Calculated properties

With HSE06, we obtain for a hafnium–oxygen defect pair (Hf_Y–O_i) in bixbyite yttrium(III) oxide (charge 0, spin 1/2, on the Y site with 6 O at a mean 2.28 Å, about C1 symmetry, nucleus: Y with 6 O at 2.25 to 2.30 Å, 4.15 Å from the atom with the most spin) (remark: this charge is never the stable one) a net spin on the atom (in its Voronoi cell) of 0.004 electrons, a net p spin on the atom (in its PAW sphere) of 0.006 electrons, a net d spin on the atom (in its PAW sphere) of 0.003 electrons and a net f spin on the atom (in its PAW sphere) of 0.002 electrons.

Calculations on an N vacancy (charge +3; 5.1 Å into the amorphous Si3N4 from the interface at the Ga face (0001) of GaN; nearest its centre are N at 2.6 Å, Si at 2.7 Å and N at 2.8 Å) in a stack of Si3N4 on the polar planes of GaN with PBEsol on HSE06 geometries (remark: atoms' shifts narrowly missed their lab check; one small model of the interface; includes a wider rearrangement of the stack; a lower structure may be missing) yield an initial-state N 1s binding-energy shift caused by the defect (one atom 3.2 Å from the defect's centre, the lower in value of 2 sorts there) of 1.17 eV, an initial-state N 1s binding-energy shift caused by the defect (one atom 3.2 Å from the defect's centre, the higher in value of 2 sorts there) of 1.29 eV, an initial-state Si 2p binding-energy shift caused by the defect (one atom 3.3 Å from the defect's centre) of 0.89 eV and an initial-state N 1s binding-energy shift caused by the defect (one atom 3.3 Å from the defect's centre) of 1.25 eV.

With HSE06 on r2SCAN geometries, we obtain for an In atom (bonded to 6 O; 3.90 Å from the defect) at an O vacancy (charge +2; the missing O was bonded to 2 In, 1 Ga and 1 Zn; nearest metals Zn at 2.2 Å, Ga at 2.3 Å, In at 2.5 Å, In at 2.5 Å and Ga at 3.2 Å) in amorphous In-Ga-Zn oxide (In:Ga:Zn = 4:1:1) (remark: such values missed their lab check, which had only other elements; a learned potential made the glass; includes a lasting rearrangement of the glass) a quadrupole coupling C_Q of ¹¹⁵In of -198 MHz.

Calculations on an Al atom (in AlCl2; bonded to 2 Cl, and to 2 O of the surface) of reacted AlCl3 (split into AlCl2 (on Ga and O) and Cl (on Ga)) on pristine (010) facet of β-phase Ga2O3 (coverage 0.73 per nm²) with HSE06 ΔSCF on r2SCAN+rVV10 geometries (remark: not checked against measurements; the surface is metastable, as it has a lower form; other products may be lower) yield a core-level Al 2p3/2 binding-energy shift (relative to Al bonded to 3 Cl in gaseous AlCl3) of -1.82 eV.

Calculations on NH2 adsorbed on the clean Ru(10-10) surface (coverage 1.09 per nm², intact) with RPBE yield a shortest bond from adsorbate N to surface Ru of 2.12 Å.

Calculations on a cobalt atom occupying a hafnium lattice site in hafnon (hafnium orthosilicate) (charge -1, spin 2, about C2v symmetry, nucleus: O with 1 Si at 1.63 Å, 1 Co at 2.07 Å and 1 Hf at 2.23 Å, 2.07 Å from the atom with the most spin, mean of 2 alike) with r2SCAN on HSE06 geometries (remark: in a test radical the isotropic part was over 25% off the all-electron value) yield an isotropic ¹⁷O hyperfine coupling a of -23.5 MHz and an axial ¹⁷O hyperfine coupling b (A∥ = a + 2b) of -3.49 MHz.

Calculations on a tungsten–vacancy defect pair (W_Hf–V_Hf) in monoclinic hafnium dioxide (P21/c, no. 14) (net spin 1 μB at charge -1 and 0 μB at charge -2) with HSE06 (remark: one charge is never the lowest (negative U)) yield a transition level above valence band (-1/-2) of 1.49 eV and a transition level below conduction band (-1/-2) of 4.23 eV.

With harmonic transition-state theory on r2SCAN+rVV10//rev-vdW-DF2, we obtain for the reaction CH3CH2I* → CH2CH2I* + H* on Rh(111) precovered with 1.3 hfac per nm² (1.57 nm² cell, hfac: hexafluoroacetylacetonate) (remark: the same calculation in rev-vdW-DF2 missed its lab check on clean surfaces' barriers; an adsorbed state may be short-lived; the slab's lower magnetic state isn't used; further bonds break past the saddle) a log10 of the backward rate constant in s⁻¹ (300 °C, per site at unit coverages) of 8.0.

With rev-vdW-DF2, we obtain for AlCl3 adsorbed on Al-terminated RuAl(100) precovered with 1.9 dmbd per nm² (1.61 nm² cell, dmbd: 2,3-dimethylbutadiene) (remark: this method missed its lab check on clean surfaces; the clean surface's cell may differ in width) a change in adsorption energy from the clean surface (positive if weaker) of 0.04 eV.

Calculations on a tin–zinc defect pair (Sn_Ga–Zn_Ga) in zinc-blende gallium(III) arsenide (charge 0) with r2SCAN (remark: such values missed their lab check, which had only other elements; one k-point can split like atoms by about 0.3 eV) yield an initial-state Ga 2p binding-energy shift from the perfect crystal (mean over 2 atoms 4.5 Å from the defect's centre) of -0.09 eV, an initial-state Ga 2p binding-energy shift from the perfect crystal (mean over 4 atoms 5.3 Å from the defect's centre) of -0.12 eV and an initial-state Ga 2p binding-energy shift from the perfect crystal (one atom 6.0 Å from the defect's centre) of -0.14 eV.

Calculations on a Si dangling bond back-bonded to three Si atoms near the SiO2/Si(001) interface (model 3) (0.8 Å into the Si from interface 2, total charge 0, reaction: Si• + HCl → Si-Cl + H) with r2SCAN + transition-state theory with a kT/h prefactor (remark: one path at one site in one model; the released atom ends up bonded, not free; may include a change elsewhere in the stack; not checked against measurements) yield a log10 of the zero-point-corrected reverse rate per second (at 125 °C) of -0.3 and a log10 of the zero-point-corrected reverse rate per second (at 400 °C) of 5.3.

Calculations on the band of the bend of OH bonded to Si (mixed with the Si-O stretch of OH bonded to Si; motion of the slab's own bonds; the lower in wavenumber of 2 such; one mode per cell) at the reacting site before the step O-SiMe3* + Si2Cl6 → O-Si(SiCl3)Cl2* + SiMe3Cl (earlier: SiMe3(NMe2) binds at O-H and loses NMe2 as HNMe2; SiCl3 = trichlorosilyl) on hydroxylated (101) face of α-cristobalite SiO2 with 4.9 OH nm⁻² present as single silanols (1.6 nm² cell) with rev-vdW-DF2 (remark: not checked against measurements) yield an infrared intensity (per cell, field normal to the surface) of 2.0 km/mol.